Zr2IBr5 [Amm2] by r²SCAN+rVV10 shifted to the HSE06 gap -> refractive index in the long-wavelength limit 2.82, high-frequency dielectric constant 7.95, long-wavelength Δn 1.850, birefringence at 589 nm 1.340, direct absorption onset at α = 1 μm⁻¹ 1.20 eV, calculated E_onset − Eg 0.37 eV
GaRbO2 [Pbca] by r²SCAN shifted to the HSE06 gap -> refractive index in the long-wavelength limit 1.71, high-frequency dielectric constant 2.92, index of refraction n for 589 nm light 1.73, long-wavelength Δn 0.007, birefringence at 589 nm 0.007, constringence 43
Ag2BaGeSeS3 [P1] by r²SCAN+rVV10 shifted to the HSE06 gap -> refractive index in the long-wavelength limit 2.49, high-frequency dielectric constant 6.18, index of refraction n for 589 nm light 2.66, long-wavelength Δn 0.155, birefringence at 589 nm 0.207, direct absorption onset at α = 1 μm⁻¹ 2.77 eV
CdTlAsCl6 [P312] by r²SCAN+rVV10 shifted to the HSE06 gap -> refractive index in the long-wavelength limit 2.04, high-frequency dielectric constant 4.15, index of refraction n for 589 nm light 2.13, long-wavelength Δn 0.013, birefringence at 589 nm 0.017, constringence 15
Ac2LaCs3Te6 [C2/m] by r²SCAN+rVV10 shifted to the HSE06 gap -> refractive index in the long-wavelength limit 2.34, high-frequency dielectric constant 5.47, index of refraction n for 589 nm light 2.56, long-wavelength Δn 0.095, birefringence at 589 nm 0.158, direct absorption onset at α = 1 μm⁻¹ 2.80 eV
Mn8Ca5O13 [R3m] by r²SCAN+U shifted to the HSE06 gap -> refractive index in the long-wavelength limit 1.98, high-frequency dielectric constant 3.92, index of refraction n for 589 nm light 2.03, long-wavelength Δn 0.015, birefringence at 589 nm 0.019, constringence 29
CoCaN [P42/mmc] by r²SCAN shifted to the HSE06 gap -> refractive index in the long-wavelength limit 4.11, high-frequency dielectric constant 16.9, index of refraction n for 589 nm light 2.87, long-wavelength Δn 0.563, birefringence at 589 nm 1.240, direct absorption onset at α = 1 μm⁻¹ 0.76 eV
Li2RbIBr2 [P21/m] by r²SCAN+rVV10 shifted to the HSE06 gap -> refractive index in the long-wavelength limit 1.72, high-frequency dielectric constant 2.95, index of refraction n for 589 nm light 1.75, long-wavelength Δn 0.004, birefringence at 589 nm 0.004, constringence 33
MnKAs2O7 [P-1] by r²SCAN+U shifted to the HSE06 gap -> refractive index in the long-wavelength limit 1.76, high-frequency dielectric constant 3.11, index of refraction n for 589 nm light 1.80, long-wavelength Δn 0.099, birefringence at 589 nm 0.121, constringence 26
CrMgF5 [P212121] by r²SCAN+U shifted to the HSE06 gap -> refractive index in the long-wavelength limit 1.50, high-frequency dielectric constant 2.24, index of refraction n for 589 nm light 1.51, long-wavelength Δn 0.011, birefringence at 589 nm 0.012, constringence 70
YbN3O9 [P21/c] by r²SCAN+rVV10 shifted to the HSE06 gap -> refractive index in the long-wavelength limit 1.66, high-frequency dielectric constant 2.77, index of refraction n for 589 nm light 1.69, long-wavelength Δn 0.130, birefringence at 589 nm 0.140, constringence 38
Er3PrS6 [P21/m] by r²SCAN shifted to the HSE06 gap -> refractive index in the long-wavelength limit 2.49, high-frequency dielectric constant 6.22, index of refraction n for 589 nm light 2.67, long-wavelength Δn 0.024, birefringence at 589 nm 0.035, direct absorption onset at α = 1 μm⁻¹ 2.46 eV
PbNa4Si2Te6 [C2] by r²SCAN shifted to the HSE06 gap + spin-orbit coupling -> refractive index in the long-wavelength limit 2.76, high-frequency dielectric constant 7.61, index of refraction n for 589 nm light 3.34, long-wavelength Δn 0.238, birefringence at 589 nm 0.403, direct absorption onset at α = 1 μm⁻¹ 2.16 eV
UO10H2S2 [P21/c] by r²SCAN shifted to the HSE06 gap -> refractive index in the long-wavelength limit 1.62, high-frequency dielectric constant 2.61, index of refraction n for 589 nm light 1.63, long-wavelength Δn 0.058, birefringence at 589 nm 0.056, constringence 48
NpNaRbO4 [I4mm] by r²SCAN shifted to the HSE06 gap -> refractive index in the long-wavelength limit 1.82, high-frequency dielectric constant 3.31, index of refraction n for 589 nm light 1.86, long-wavelength Δn 0.018, birefringence at 589 nm 0.001, constringence 26
C12H10Cl2N6S2Zn [C2/c] by r²SCAN+rVV10 shifted to the HSE06 gap -> refractive index in the long-wavelength limit 1.94, high-frequency dielectric constant 3.75, index of refraction n for 589 nm light 2.04, long-wavelength Δn 0.328, birefringence at 589 nm 0.391, constringence 11